Calculated properties

Ba2CuO2Cl (#166) / r2SCAN / vibrational free energy (50 K) 37 meV/atom / vibrational free energy (100 K) 32 meV/atom / vibrational free energy (200 K) 11 meV/atom / vibrational free energy (298 K) -20 meV/atom / vibrational free energy (600 K) -156 meV/atom / vibrational free energy (1000 K) -395 meV/atom
lithium pyroarsenate (Li4As2O7) (#2) / r2SCAN / mean on site force constant (Li) 78 N/m / mean on site force constant (As) 810 N/m / mean on site force constant (O) 276 N/m
SrZnB2O5 (#5) / r2SCAN / powder d 1.38 pm/V / largest d with pump and harmonic polarised alike 2.33 pm/V / Miller ratio 0.208 pm/V
samarium calcium oxyborate (Ca4SmO(BO3)3) (#8) / r2SCAN (remark: signs depend on the cell's orientation) / electrons' part of the Pockels coefficient (r42) -0.53 pm/V / electrons' part of the Pockels coefficient (r62) -0.77 pm/V / electrons' part of the Pockels coefficient (r31) 0.49 pm/V / electrons' part of the Pockels coefficient (r33) 0.34 pm/V / electrons' part of the Pockels coefficient (r21) -0.77 pm/V / electrons' part of the Pockels coefficient (r53) 0.48 pm/V
Ba2YGaS5 (#36) / r2SCAN and r2SCAN+rVV10 (remark: signs depend on the cell's orientation) / Pockels coefficient (r23) -1.84 pm/V / Pockels coefficient (r42) -1.50 pm/V / Pockels coefficient (r33) -1.44 pm/V / Pockels coefficient (r13) 0.84 pm/V / Pockels coefficient (r51) 0.58 pm/V
CuMgO2 (#141) / r2SCAN / mean phonon frequency (Cu) 213 cm-1 / mean phonon frequency (Mg) 332 cm-1 / mean phonon frequency (O) 430 cm-1
MgHg2Te3 (#36) / r2SCAN + spin-orbit coupling (remark: The undoped crystal's own electrons and holes change the coefficient by 10 μV/K or more up to 10¹⁸ per cm³ at 600 K and up to 10¹⁹ at 900 K, and the second set's often at heavier doping and lower temperature too. Those values, of which some even have their sign reversed, hang on the gap, and on giving electrons and holes the same relaxation time. r2SCAN usually makes a gap too narrow. HSE06 gives these bands a gap of 0.83 eV) / undoped Seebeck coefficient (a, 300 K) -657 μV/K / undoped Seebeck coefficient (a, 600 K) -346 μV/K / undoped Seebeck coefficient (a, 900 K) -230 μV/K / undoped Seebeck coefficient (b, 300 K) -650 μV/K / undoped Seebeck coefficient (b, 600 K) -345 μV/K / undoped Seebeck coefficient (b, 900 K) -229 μV/K
Ba2HoInSe5 (#36) / r2SCAN and r2SCAN+rVV10 / static dielectric constant 13